Computed values

crystal, space group, case, method, result
AlCeCo(001), "C2/m, No. 12", Ce termination above CoAl, DFT (r2SCAN), surface energy γ 1.30 J/m^2
FK5O13Si4Y2, "P2_1/m, No. 11", "interstitial hydrogen (H_i), in the growth that favours it most", r2SCAN with HSE06 band edges, formation energy ΔEf with the Fermi level at the center of the bandgap 0.94 eV